At the r2SCAN level, CaY2Au3 (P4/mmm) shows a volume of 23.3 Å³/atom.